When Ga2Al4O9 (space group #12) is calculated with r2SCAN with independent particles and HSE06's gap, at long wavelengths, the long-wave birefringence by independent particles is 0.015 and the long-wave refractive index by independent particles is 1.74. When Sc2O2S (space group P63/mmc) is calculated with r2SCAN with independent particles and HSE06's gap, at long wavelengths, the long-wave birefringence by independent particles is 0.034 and the long-wave refractive index by independent particles is 2.36. When RbAs (space group #19) is calculated with an independent-particle absorption spectrum (r2SCAN, shifted to HSE06's gap), the long-wave birefringence by independent particles is 0.571, the spread of the onset of absorption between polarisations is 0.47 eV, the long-wave refractive index by independent particles is 2.59, the electronic permittivity by independent particles is 6.69 and the theoretical height of the onset of absorption above the band gap is 0.02 eV. When antimony(III) telluride (space group #12) is calculated with r2SCAN+D4 with independent particles and HSE06's gap, at long wavelengths, the long-wave birefringence by independent particles is 1.183 and the long-wave refractive index by independent particles is 4.88. Experiment gives Sb2Te3 (trigonal, R-3m) a refractive index of 9. When Pb4La2O7 (space group #2) is calculated with r2SCAN with independent particles and HSE06's gap, at long wavelengths, the long-wave birefringence by independent particles is 0.074 and the long-wave refractive index by independent particles is 2.14. We ran r2SCAN with independent particles and HSE06's gap, at long wavelengths on STO (space group #38) and found that its long-wave birefringence by independent particles is 0.015 and its long-wave refractive index by independent particles is 2.21. In experiments on SrTiO3 (cubic perovskite, Pm-3m), the refractive index is 2.38 (at 633 nm, 298 K). In experiments on SrTiO3 (phase not stated), the size of the birefringence is 0.0024 (single crystal, fully 18O-substituted, approximate low-temperature maximum, under 1.40 kV/cm along [110], rotating analyzer). When CsSbS2 (space group P21/c) is calculated with r2SCAN with independent particles and HSE06's gap, at long wavelengths, the long-wave birefringence by independent particles is 0.336 and the long-wave refractive index by independent particles is 2.41. When cesium ozonide (space group #14) is calculated with r2SCAN+U with independent particles and r2SCAN+U's gap, at long wavelengths, the long-wave birefringence by independent particles is 0.350 and the long-wave refractive index by independent particles is 1.71. We ran r2SCAN with independent particles and HSE06's gap, at long wavelengths on hexagonal YGaO3 (space group #185) and found that its long-wave birefringence by independent particles is 0.008 and its long-wave refractive index by independent particles is 1.91. We ran r2SCAN+U+rVV10 with independent particles and r2SCAN+U+rVV10's gap, at long wavelengths on MoBr2Cl3 (space group #2) and found that its long-wave birefringence by independent particles is 0.455 and its long-wave refractive index by independent particles is 2.98. When InGa2AlO6 (space group Pna21) is calculated with r2SCAN with independent particles and HSE06's gap, at long wavelengths, the long-wave birefringence by independent particles is 0.007 and the long-wave refractive index by independent particles is 1.85. When PbTi(BO3)2 (space group #148) is calculated with r2SCAN with independent particles and HSE06's gap, at long wavelengths, the long-wave birefringence by independent particles is 0.074 and the long-wave refractive index by independent particles is 2.06. We ran r2SCAN with independent particles and HSE06's gap, at long wavelengths on Zn2PN3 (space group Cmc21) and found that its long-wave birefringence by independent particles is 0.005 and its long-wave refractive index by independent particles is 2.14. When In3VO6 (space group R-3) is calculated with r2SCAN+U with independent particles and r2SCAN+U's gap, at long wavelengths, the long-wave birefringence by independent particles is 0.058 and the long-wave refractive index by independent particles is 2.16. We ran r2SCAN with independent particles and G0W0's gap, at long wavelengths on hawleyite (cadmium sulphide) and found that its long-wave birefringence by independent particles is 0.000 and its long-wave refractive index by independent particles is 2.26. When CdS (F-43m) is measured, the refractive index is 2.5 (hawleyite, at 589 nm). When CdS (P63mc) is measured, the size of the birefringence is 0.014 (single crystal, at 550 nm). We ran r2SCAN+rVV10 with independent particles and HSE06's gap, at long wavelengths on CuAlGeSe4 (space group #82) and found that its long-wave birefringence by independent particles is 0.057 and its long-wave refractive index by independent particles is 2.78. We ran r2SCAN+U with independent particles and r2SCAN+U's gap, at long wavelengths on ZrV2O7 (space group Pa-3) and found that its long-wave birefringence by independent particles is 0.000 and its long-wave refractive index by independent particles is 2.06. When orthorhombic lanthanum gallate is calculated with r2SCAN with independent particles and HSE06's gap, at long wavelengths, the long-wave birefringence by independent particles is 0.026 and the long-wave refractive index by independent particles is 2.06. We ran r2SCAN with independent particles and HSE06's gap, at long wavelengths on zinc orthostannate (space group #148) and found that its long-wave birefringence by independent particles is 0.023 and its long-wave refractive index by independent particles is 1.89. When Zn2SnO4 (Fd-3m) is measured, the refractive index is 2. When ordered GaSb0.125As0.875 (space group #216) is calculated with r2SCAN with independent particles and G0W0's gap, at long wavelengths, the long-wave birefringence by independent particles is 0.000 and the long-wave refractive index by independent particles is 3.34. When InAlS3 (space group #169) is calculated with r2SCAN+rVV10 with independent particles and HSE06's gap, at long wavelengths, the long-wave birefringence by independent particles is 0.005 and the long-wave refractive index by independent particles is 2.29. When ordered Ge0.25Si0.75 (space group #115) is calculated with r2SCAN with independent particles and G0W0's gap, at long wavelengths, the long-wave birefringence by independent particles is 0.004 and the long-wave refractive index by independent particles is 3.35. We ran r2SCAN with independent particles and HSE06's gap, at long wavelengths on BaTa2V2O11 (space group R-3m) and found that its long-wave birefringence by independent particles is 0.016 and its long-wave refractive index by independent particles is 2.00. When CuSbS3 (space group #14) is calculated with r2SCAN+rVV10 with independent particles and HSE06's gap, at long wavelengths, the long-wave birefringence by independent particles is 0.210 and the long-wave refractive index by independent particles is 3.06. We ran r2SCAN with independent particles and HSE06's gap, at long wavelengths on SrSn3S4 (space group #6) and found that its long-wave birefringence by independent particles is 0.234 and its long-wave refractive index by independent particles is 3.24. When perovskite calcium hafnate is calculated with r2SCAN with independent particles and HSE06's gap, at long wavelengths, the long-wave birefringence by independent particles is 0.015 and the long-wave refractive index by independent particles is 1.95. When Cs2LiTaTe4 (space group #70) is calculated with r2SCAN+rVV10 with independent particles and HSE06's gap, at long wavelengths, the long-wave birefringence by independent particles is 0.075 and the long-wave refractive index by independent particles is 2.33. When Zn2NiTa2O8 (space group #15) is calculated with r2SCAN with independent particles and HSE06's gap, at long wavelengths, the long-wave birefringence by independent particles is 0.030 and the long-wave refractive index by independent particles is 2.02. We ran r2SCAN+rVV10 with independent particles and HSE06's gap, at long wavelengths on CsAlS2 (space group #15) and found that its long-wave birefringence by independent particles is 0.002 and its long-wave refractive index by independent particles is 1.98. When CdZnTe2 (space group I-42d) is calculated with r2SCAN+rVV10 with independent particles and HSE06's gap, at long wavelengths, the long-wave birefringence by independent particles is 0.019 and the long-wave refractive index by independent particles is 2.71. When HfVO4 (space group #13) is calculated with r2SCAN+U with independent particles and r2SCAN+U's gap, at long wavelengths, the long-wave birefringence by independent particles is 0.164 and the long-wave refractive index by independent particles is 2.45. When RbMoBr3Cl3 (space group #8) is calculated with r2SCAN+U+rVV10 with independent particles and r2SCAN+U+rVV10's gap, at long wavelengths, the long-wave birefringence by independent particles is 0.495 and the long-wave refractive index by independent particles is 2.56.